DFT results

The band of the wag of NH2 bonded to Ru and Si (one mode per cell) at the reacting site after the step Ru(dmbd)(CO)3 → Ru(dmbd)(CO)2* + CO (dmbd = 2,3-dimethylbutadiene) on β-Si3N4(0001) with surface densities of 6.0 nm⁻² for NH2 and 6.0 nm⁻² for NH (slab model with a cell area of 1.5 nm²) was studied in GGA-PBEsol (remark: not checked against measurements; the product may have lower forms), where its surface-normal component of the infrared intensity per cell equals 52 km/mol. The band of the C-O stretch of CO bonded to Mo (the higher in wavenumber of 2 such; one mode per cell) at the reacting site after the step Mo(CO)6 → Mo(CO)5* + CO* on bare Cu(111) (0.9 nm² cell) was studied in rev-vdW-DF2 (remark: not checked against measurements; the product may have lower forms), where its surface-normal component of the infrared intensity per cell equals 630 km/mol. The band of the rock of CH3 bonded to N (mixed with the antisymmetric N-C stretch of CH3 bonded to N; the 4th highest in wavenumber of 4 such; one mode per cell) at the reacting site before the step O-H* + O-SiMe2(NMe2)* → (O)2SiMe2* + HNMe2 (earlier: SiMe2(NMe2)2 binds at O-H and loses NMe2 as HNMe2) on a-InGaZnO4 terminated by OH at an areal density of 6.9 nm⁻² (slab model with a cell area of 1.2 nm²) was studied in rev-vdW-DF2 (remark: not checked against measurements; one small patch, and a learned potential made the glass), where its surface-normal component of the infrared intensity per cell equals 0.7 km/mol. The band of the Hf-Cl stretch of Cl bonded to Hf (mixed with the Hf-O stretch of OH bonded to Hf and Sn; one mode per cell) at the reacting site after the step Sn-O-H* + HfCl4 → Sn-O-HfCl3* + HCl (earlier: SnCl4 binds at O-H and loses Cl as HCl, then H2O replaces the grafted group's Cl with OH, releasing HCl (three times)) on OH-terminated α-cristobalite SiO2(101) with 4.9 single Si-OH groups per nm² (slab model with a cell area of 1.6 nm²) was studied in r2SCAN+rVV10 (remark: not checked against measurements; the product may have lower forms; less sure, as it couples to atoms that were held), where its surface-normal component of the infrared intensity per cell equals 23 km/mol. The band of the rock of NH2 bonded to Si (3 modes per cell) at the reacting site after the step N-H* + MoO2Cl2 → N-MoO2Cl* + HCl on Si(100)-(2×1), with one NH2 and one H on each dimer, and every NH2 on the same side of the row (1.2 nm² cell) was studied in rev-vdW-DF2 (remark: not checked against measurements; the product may have lower forms), where its surface-normal component of the infrared intensity per cell equals 49 km/mol. Within r2SCAN+rVV10, the band of the O-H stretch of hydrogen-bonded OH bonded to two Hf (the lower in wavenumber of 2 such; one mode per cell) at the reacting site after the step O-H* + MoO2Cl2 → O-MoO2Cl* + HCl on a-HfO2 terminated by OH at an areal density of 6.7 nm⁻² (slab model with a cell area of 1.2 nm²) (remark: not checked against measurements; one small patch, and a learned potential made the glass; the product may have lower forms) is found to have a surface-normal component of the infrared intensity per cell of 81 km/mol. Within GGA-PBEsol, the band of the O-H stretch of weakly hydrogen-bonded OH bonded to Al (one mode per cell) at the reacting site after the step O-H* + HfCl4 → O-HfCl3* + HCl on (1-102)-oriented α-Al2O3 with a hydroxylated surface (4.1 terminal and 4.1 bridging OH sites/nm²) (slab model with a cell area of 1.2 nm²) (remark: not checked against measurements; the product may have lower forms) is found to have a surface-normal component of the infrared intensity per cell of 13 km/mol. Within GGA-PBEsol, the band of the symmetric Ru-F stretch of F bonded to three Ru (3 modes per cell) at the reacting site after the step WF4* → WF3* + F* (earlier: WF6 dissociates at its bond to F, then the fragment gives F to the face) on bare Ru(0001) (1.0 nm² cell) (remark: not checked against measurements; the product may have lower forms) is found to have a surface-normal component of the infrared intensity per cell of 13 km/mol.